First-principles data

Crystal & System & Functional & Remark & Result \\
\hline
bare (110)-oriented molybdenum surface & C atom (in C14H20HfO; bonded to 2 C and Hf, and to Mo of the surface) of reacted Hf(MeCp)2Me(OMe) (rearranged), at a coverage of 0.65/nm² & PBEsol ΔSCF on r2SCAN+rVV10 geometries & not checked against measurements; other products may be lower & core-level C 1s binding-energy shift (relative to C bonded to H, 2 C and Hf in gaseous Hf(MeCp)2Me(OMe), a mean over 4 such atoms, after adding the adsorbate-free surface's work function) -1.69 eV \\
bare (1-102) surface of α-Al2O3 & C atom (bonded to 2 C and N) of intact adsorbed aniline, at a coverage of 0.82/nm² & HSE06 ΔSCF on r2SCAN+rVV10 geometries & not checked against measurements & ΔEB(C 1s) relative to C bound to N and 2 C in aniline(g) 0.20 eV \\
bare (111)-oriented copper surface & C atom (bonded to 3 H and O) of intact adsorbed OCH3, at a coverage of 1.14/nm² & PBEsol ΔSCF on r2SCAN+rVV10 geometries & not checked against measurements & EB(C 1s) + Φ(adsorbate-free surface) − EB(C 1s of C bonded to 4 H in gas-phase CH4) -0.19 eV \\
fluorinated m-HfO2(001) with 7.6 bridging F/nm² & C atom (bonded to H, 2 C and Ru, and to Hf of the surface) of intact adsorbed Ru(EtCp)2, at a coverage of 0.95/nm² & r2SCAN ΔSCF on r2SCAN+rVV10 geometries & not checked against measurements; one of several forms of this termination; the surface is metastable, as it has a lower form & core-level C 1s binding-energy shift (relative to C bonded to H, 2 C and Ru in gaseous Ru(EtCp)2, 1.43, 1.43 and 2.18 Å from its heavy neighbours) -0.12 eV; initial-state part of the C 1s shift (relative to C bonded to H, 2 C and Ru in gaseous Ru(EtCp)2, 1.43, 1.43 and 2.18 Å from its heavy neighbours) 0.92 eV; final-state (screening) part of the C 1s shift (relative to C bonded to H, 2 C and Ru in gaseous Ru(EtCp)2, 1.43, 1.43 and 2.18 Å from its heavy neighbours) -1.04 eV \\
bare (110)-oriented tungsten surface & C atom (bonded to 3 H and Si; one of 3 alike) of intact adsorbed SiMe3(NMe2), at a coverage of 0.88/nm² & RPBE ΔSCF on r2SCAN+rVV10 geometries & not checked against measurements; the hole is probably overscreened in this small cell; a charge-transfer final state, so the main line may lie higher & core-level C 1s binding-energy shift (relative to C bonded to 3 H and Si in gaseous SiMe3(NMe2), after adding the adsorbate-free surface's work function) 0.15 eV \\
α-cristobalite SiO2(101) with 4.9 single silanols per nm² & C atom (in C8H19MoN2S; bonded to N and 3 C; one of 2 alike) of the adsorbed product of the step O-Mo(NtBu)2(NMe2)* + H2S → O-Mo(NtBu)2(SH)* + HNMe2 (earlier: Mo(NtBu)2(NMe2)2 binds at O-H and loses NMe2 as HNMe2), coverage 0.61 per nm² & r2SCAN ΔSCF on r2SCAN+rVV10 geometries & not checked against measurements; the product may have lower forms & core-level C 1s binding-energy shift (relative to C bonded to N and 3 C in gaseous Mo(NtBu)2(NMe2)2) 0.32 eV; initial-state part of the C 1s shift (relative to C bonded to N and 3 C in gaseous Mo(NtBu)2(NMe2)2) 0.76 eV; final-state (screening) part of the C 1s shift (relative to C bonded to N and 3 C in gaseous Mo(NtBu)2(NMe2)2) -0.44 eV \\
p(2×2)-O/Ir(111) (0.25 ML, fcc hollow) & C atom (bonded to 3 H and N; C-N 1.36 Å; one of 2 alike) of intact adsorbed HfCp(NMe2)3, at a coverage of 0.98/nm² & RPBE ΔSCF on r2SCAN+rVV10 geometries & not checked against measurements & C 1s CLS (ref.: C bonded to 3 H and N in HfCp(NMe2)3 gas, WF of adsorbate-free surface added) -0.51 eV \\
pristine (0001) facet of β-phase Si3N4 & C atom (bonded to H, 2 C and Co; one of 5 alike) of intact adsorbed CoCp(CO)2, at a coverage of 0.67/nm² & PBEsol ΔSCF on r2SCAN+rVV10 geometries & not checked against measurements; the surface is metastable, as it has a lower form & core-level C 1s binding-energy shift (relative to C bonded to H, 2 C and Co in gaseous CoCp(CO)2) -0.56 eV \\
OH-terminated amorphous InGaZnO4 (6.9 OH nm⁻²) & C atom (in C3H7AlO; bonded to H, O and 2 C) of the adsorbed product of the step O-H* + O-AlMe(OiPr)* → (O)2Al(OiPr)* + CH4 (earlier: AlMe2(OiPr) monomer binds at O-H and loses Me as CH4), at a coverage of 0.86/nm² & PBEsol ΔSCF on r2SCAN+rVV10 geometries & not checked against measurements; one small patch, and a learned potential made the glass; the surface is metastable, as it has a lower form; the product may have lower forms & ΔBE(C 1s) vs. C bonded to H, O and 2 C in AlMe2(OiPr)(g) -0.54 eV \\
OH-terminated m-ZrO2(001) (7.5 bridging OH nm⁻²) & C atom (in C3H9Si; bonded to 3 H and Si; one of 3 alike) of the adsorbed product of the step O-H* + SiMe3(NMe2) → O-SiMe3* + HNMe2, at a coverage of 0.93/nm² & HSE06 ΔSCF on r2SCAN+rVV10 geometries & not checked against measurements; the product may have lower forms & ΔBE(C 1s) vs. C bonded to 3 H and 1 Si in Me3SiNMe2(g) -0.72 eV \\
clean (100)-oriented MgO surface & C atom (bonded to 2 H, N and C; one of 4 alike) of intact adsorbed Hf(NEtMe)4, at a coverage of 0.71/nm² & HSE06 ΔSCF on r2SCAN+rVV10 geometries & not checked against measurements & C 1s binding energy shift relative to C bonded to 2 H, N and C in gas-phase Hf(NEtMe)4 -0.75 eV \\
4H-SiC & complex of vanadium substituting for silicon and fluorine at an interstitial site, 4H polytype, charge 0, on the Si site with 4 C at 1.89 to 1.90 Å, atom: C with 3 Si at 1.86 to 1.93 Å, 1 V at 1.97 Å and 1 F at 2.28 Å, 2.0 Å from the defect & HSE06 ΔSCF on r2SCAN geometries & such values missed their lab check & C 1s core-level shift relative to the same site in the perfect crystal 0.02 eV; C 1s XPS chemical shift vs. the mean of all carbon sites in the defect-free crystal -0.01 eV \\
AlN(10-10) slab with each top Al terminated by a single OH and each top N by a single H & C atom (in C6H18N3Ti; bonded to 3 H and N; one of 6 alike) of the adsorbed product of the step O-H* + Ti(NMe2)4 → O-Ti(NMe2)3* + HNMe2, at a coverage of 1.08/nm² & PBEsol ΔSCF on r2SCAN+rVV10 geometries & not checked against measurements; the surface is metastable, as it has a lower form; the product may have lower forms & carbon 1s core-level binding-energy shift relative to C bonded to 3 H and N in gaseous Ti[N(CH3)2]4, mean of 8 atoms of this kind -0.23 eV \\
(111) facet of In2O3 in the bixbyite structure, hydroxylated to 3.4 bridging OH per nm² & C atom (in C2H6GaO; bonded to 2 H, C and Ga) of the adsorbed product of the step O-GaEt2* + H2O → O-GaEt(OH)* + C2H6 (earlier: GaEt3 binds at O-H and loses Et as C2H6), at a coverage of 0.56/nm² & PBEsol ΔSCF on r2SCAN+rVV10 geometries & not checked against measurements; the product may have lower forms & C 1s binding energy shift referenced to C bonded to 2 H, C and Ga in gaseous triethylgallium -1.07 eV \\
bare Ta(110) & C atom (in C14H17Ru; bonded to H, 2 C and Ru; one of 4 alike) of reacted Ru(EtCp)2 (split into C14H17Ru (on Ta) and H (on Ta)), coverage 0.81 per nm² & r2SCAN ΔSCF on r2SCAN+rVV10 geometries & not checked against measurements; other products may be lower; a charge-transfer final state, so the main line may lie higher & core-level C 1s binding-energy shift (relative to C bonded to H, 2 C and Ru in gaseous Ru(EtCp)2, a mean over 8 such atoms, after adding the adsorbate-free surface's work function) -0.36 eV; final-state (screening) part of the C 1s shift (relative to C bonded to H, 2 C and Ru in gaseous Ru(EtCp)2, a mean over 8 such atoms, after adding the adsorbate-free surface's work function) -2.12 eV \\
bare Ge(100), with buckled dimers (p(2×2)) & C atom (bonded to 3 F and C) of intact adsorbed CF3COOH, coverage 0.78 per nm² & HSE06 ΔSCF on r2SCAN+rVV10 geometries & not checked against measurements; less sure, as electrons probably drifted into a level that the hole pulls down & C 1s CLS vs. the C site with 3 F and one C as bonded neighbors in gas-phase CF3COOH -2.98 eV \\